Calculated properties

With rVV10, we obtain for GaAl₃N₃Sb [P3m1] (remark: without LO-TO splitting) a highest-frequency Γ mode without LO–TO splitting of 733 cm-1.